Crystal  Symmetry  Case  expt.  Method  Remark  Result
Bi6MgO20P4  P-1, No. 2  -  -  hybrid DFT (HSE06)  -  calculated least direct gap 4.92 eV; density 6.72 g/cm³; energy above competing phases 7 meV/atom
Ba3SrSi2  P21/m  -  -  DFT-PBEsol  -  bulk modulus 27 GPa
SiSe2  P21/c, No. 14  -  SiSe2 (phase not stated): band gap 2.4 eV  hybrid DFT (HSE06)  -  calculated band gap 3.09 eV
AgNaRbSbSe4(301)  I-4, No. 82  -  -  r2SCAN+rVV10  perhaps lowered by a distortion  surface energy 0.34 J/m2
RhRuGe3(102)  P-4c2, No. 116  -  -  DFT (r2SCAN)  -  surface energy 0.82 J/m2
CsDyMgSe3  Cmcm  (130) surface  -  r2SCAN+rVV10  -  surface energy 0.46 J/m2
LuN3H6  R-3c, No. 167  -  -  hybrid DFT (HSE06)  -  formation energy -0.64 eV/atom
TaS2Br2  C2/m, No. 12  -  -  r2SCAN+rVV10  -  calculated least direct gap 1.66 eV; calculated band gap with spin-orbit coupling 1.63 eV
LuYCu2O4  R-3m  -  -  r2SCAN, over all directions  -  electron effective mass 0.75 m_e
Ti2GeO6  P42/mnm, No. 136  -  -  hybrid DFT (HSE06)  -  calculated band gap 3.02 eV
beta′-As2Te3  -  -  As2Te3 (C2/m): band gap 1.0 eV (298 K); As2Te3 (amorphous): optical gap 0.83 eV (298 K, Tauc gap)  hybrid DFT (HSE06)  -  calculated least direct gap 0.66 eV; calculated band gap with spin-orbit coupling 0.47 eV
Al8Ga8MnCdMg6O32  P1, No. 1  -  -  DFT (r2SCAN)  -  bulk modulus 204 GPa
1T-HfTe2  P-3m1, No. 164  -  -  r2SCAN+D4  -  density 7.62 g/cm³; energy above competing phases -133 meV/atom; states at Fermi level 0.10 per eV per atom
Mg2MnGeO6  R3  -  -  r2SCAN+U  -  density 4.66 g/cm³; energy above competing phases 6 meV/atom
NiCo2Nb2TiSi3  P21/c, No. 14  -  -  DFT (r2SCAN)  -  density 6.96 g/cm³; energy above competing phases 2 meV/atom; cohesive energy 5.82 eV/atom; states at Fermi level 0.24 per eV per atom
CoBa2NaN3  P21/m, No. 11  -  -  hybrid DFT (HSE06)  -  calculated least direct gap 0.48 eV